Calculated properties

formula & symmetry & system & theory & remark & result \\
\hline
clean Ge(100)-p(2×2) surface with asymmetric dimers & - & C atom (bonded to 3 H and C; one of 2 alike) of intact adsorbed Ru(EtCp)2, coverage 0.78 per nm² & r2SCAN ΔSCF on r2SCAN+rVV10 geometries & its lab check passed, but had no case like this; partly dissociated, with a bond stretched by over 18% & C 1s core ionization energy (relative to the vacuum level of the surface with no adsorbate, calibrated using one experimental peak) 289.99 eV \\
non-crystalline In-Ga oxide of metal composition In:Ga = 1:5 & - & O atom (bonded to 3 Ga; 3.13 Å from the defect) at an O vacancy (charge 0; the missing O was bonded to 3 Ga; nearest metals Ga at 1.5 Å, Ga at 2.0 Å, Ga at 2.1 Å, In at 3.5 Å and Ga at 3.7 Å) & HSE06 on r2SCAN geometries & such values missed their lab check; a learned potential made the glass & ¹⁷O QCC (C_Q) 5.60 MHz \\
amorphous Si3N4 with 4.3 NH2 and 4.3 NH per nm² & - & N atom (in a molecule with no bond to the surface; bonded to 2 C and Si; one of 2 alike) of intact adsorbed SiMe2(NMe2)2, coverage 0.86 per nm² & r2SCAN+rVV10 & one small patch, and a learned potential made the glass; the surface is metastable, as it has a lower form & length of the N–C bond 1.45 angstrom; length of the N–Si bond 1.72 angstrom; z − z(top heavy atom of the adsorbate-free surface) 2.0 angstrom \\
one cadmium atom on an unsupported 1T-HfSe₂ monolayer with two selenium vacancies, one on each side, at the closest possible distance & - & at the transition state for passing through & r2SCAN+rVV10 & - & d⊥ from the sheet mid-plane 0.13 angstrom; net Bader charge of Cd -0.15 e; Hirshfeld-partitioned spin magnetization on Cd 0.01 Bohr magnetons; total magnetic moment 0.0 Bohr magnetons; r_min(Cd–Hf) 2.71 angstrom; r_min(Cd–Se) 2.73 angstrom \\
reaction Al(C₂H₅)₂Br* → Al(C₂H₅)₂* + Br* on Al-terminated D023-ZrAl₃(110) & - & - & optB88-vdW//rev-vdW-DF2 & the same calculation in rev-vdW-DF2 missed its lab check; a reactant or product has no intact minimum & activation energy from the adsorbed reactant 0.05 eV; ETS relative to the gas-phase reactant -1.62 eV \\
P_Si–H complex near the SiO₂/Si(001) interface (model 3) & - & 3.4 Å into the Si from interface 1 & TASK & one site in one model; a metastable level in HSE06; the same calculation in HSE06 missed its lab check & E(+2/+1) − EV, with EV of Si 0.10 eV \\
Ga DB (N_3 back-bonds) with added O, SiO₂ on polar Al₀.₂₅Ga₀.₇₅N, near-interface & - & 0.6 Å into the Al0.25Ga0.75N from interface 1, the metal face, (0001), of Al0.25Ga0.75N against SiO2 & HSE & one site in one model; a metastable level; a lower structure may be missing; the passivant also bonds to other atoms; the passivant doesn't stay bonded at the defect; the defect moves or rebonds away from this site; this method missed its lab check & +1/0 CTL relative to the Al₀.₂₅Ga₀.₇₅N VBM 1.57 eV \\
silicon-I & - & complex formed by the vanadium interstitial and Au on a lattice site, net spin 2 μB at charge +2 and 1 μB at charge +1 & r²SCAN & may be a broken-symmetry spin state; one charge would lose its carrier to a band & mass-weighted structural difference ΔQ = (Σ mi ΔR_i²)^½ between charge states +2 and +1 1.03 amu^½ Å; maximum ionic displacement between the +2 and +1 charge states 0.07 angstrom \\
amorphous-phase La₂Si₂O₇ & - & reaction La-O + H2S → La-SH + H-O of one molecule with one La-O bond, at one 2.51 Å bond picked as typical, with the attacked La bonded to 8 O, and the leaving O to 1 Si and 3 La at angles of 103°, 106° and 118° to the bond & r2SCAN+rVV10 & this method missed its lab check on reaction energies; a learned potential made the glass; other bonds change too; the search is unsure in glasses with a metal; the molecule splits at another bond first; the attacked bond doesn't fully break; counted from a lower form of the glass & reaction free energy (25 °C, 1 bar of each gas) 1.34 eV; reaction free energy (400 °C, 1 bar of each gas) 1.98 eV; reaction free energy (900 °C, 1 bar of each gas) 2.80 eV \\
wet-etch acid hydrolysis of the Si-C bond of SiF₃-CH₂F by H₃O⁺ in water (cluster model of a low-κ film as made or after plasma) & - & 3 further explicit waters, etchant at 1 mol/L, associative path & DLPNO-CCSD(T)/CBS//B3LYP-D4 plus ωB97M-V/SMD solvation & this method missed its lab check; the change with temperature is unreliable; probably too high, as the hydronium must stay beside the bond & decadic logarithm of the Eyring–Polanyi rate per bond in s⁻¹ at 80 °C with etchant at 1 mol dm⁻³ -16.2; decadic logarithm of the Eyring–Polanyi rate per bond in s⁻¹ at 160 °C with etchant at 1 mol dm⁻³ -12.9 \\
anatase titania & I4₁/amd & complex formed by the H interstitial and Mg substituting for Ti, charge -1, C1 but nearly Cs symmetry, local vibrational mode: the highest of 2, mainly a stretch of O-H & r²SCAN & - & H→D isotope shift of the defect's harmonic vibrational frequency -987.1 cm⁻¹; ν(H)/ν(D) (harmonic, H → D at the defect) 1.375; change in harmonic vibrational frequency on ¹⁸O labelling of one ¹⁶O lying 0.97 Å from the H of the defect -11.3 cm⁻¹ \\
gas-phase dissociative electron attachment e⁻ + GeMe3(O2CH) → GeMe2(O2CH) + CH3⁻ & - & - & CCSD(T)//ωB97X-D3(BJ) & not checked against measurements & minimum energy thermochemically required for the reaction at 0 K 3.49 eV \\
amorphous multicomponent oxide with In, Ga and Zn cations in a mole ratio of 3:1:1 & - & Ga atom (bonded to 4 O; 2.73 Å from the defect) at interstitial H (charge +1; as a hydroxyl; nearest metals In at 2.6 Å, In at 2.6 Å, In at 2.6 Å, Ga at 2.7 Å and In at 2.8 Å) & HSE06 on r2SCAN geometries & such values missed their lab check; a learned potential made the glass; includes a lasting rearrangement of the glass & ⁷¹Ga quadrupole coupling constant (C_Q) 25.3 MHz \\
NbC (niobium(IV) carbide) & Fm3̄m & vacancy-mediated migration of Pt, on Nb's site, paired with a vacancy of Nb & r²SCAN & not checked against measurements; activation energies built on it missed their lab check & migration barrier in all three dimensions 3.94 eV; highest saddle-point energy for solute jumps, relative to the most stable solute–vacancy pair 3.94 eV \\
Fe(CO)₃⁺ + H₂O + 2e⁻ channel in electron ionization of gas-phase Fe(CO)₃(OH₂) & - & - & CCSD(T)//ωB97X-D3(BJ) & not checked against measurements; some of this molecule's thresholds have a large triples correction; spin-contaminated & minimum energy thermochemically required for the reaction at 0 K 8.06 eV \\
baddeleyite-type hafnium dioxide & - & Se substituting for O, charge +3, spin 1/2, on the O site with 3 Hf at a mean 2.08 Å, about C1 symmetry, nucleus: O with 1 Se at 1.98 Å and 3 Hf at 2.13 to 2.24 Å, 1.98 Å from the atom with the most spin & HSE & this charge is never the stable one & p-orbital spin population in the atom's PAW sphere 0.071 electrons \\